Simulation summary

* Σ43 (761)[-111] symmetric tilt grain boundary in fcc Al: PBEsol + Landauer transport (remark: the same calculation in r2SCAN missed its lab check) specific resistance 0.243 fΩ m², mean electron reflection probability 26.1 %, Landauer conductance per area 1.075 ×10¹⁵ S/m²